Computed values

At the LDA level, MgCr4Se8 (magnesium chromium selenide) (space group R3m, no. 160) (remark: doubtful: it includes the strain energy of another functional's geometry) shows a heat of formation of -0.4 eV/atom.
According to PBE, Pb3C2Ge (space group P3m1, no. 156) has a heat of formation of 1.2 eV/atom.
According to MACE-MPA-0 (machine-learned potential), intermetallic Mo3Al5 (space group P4/mmm, no. 123) has a heat of formation of -0.1 eV/atom.
At the PBEsol level, Ga4AlP5 (gallium aluminum phosphide) (space group R3m, no. 160) shows a heat of formation of -0.4 eV/atom.
At the PBEsol level, YScSi2O7 (space group C2, no. 5) (remark: doubtful) shows a heat of formation of -3.3 eV/atom.
According to PBE+U, PdV2O6 (palladium vanadium oxide) (space group R3, no. 146) has a heat of formation of -1.7 eV/atom.
According to PW91, InBi (space group F-43m) (remark: doubtful: it includes the strain energy of another functional's geometry) has a heat of formation of 0.0 eV/atom.
According to SCAN, ScVPSb (space group P63mc, no. 186) (remark: doubtful: it includes the strain energy of another functional's geometry) has a heat of formation of -0.9 eV/atom.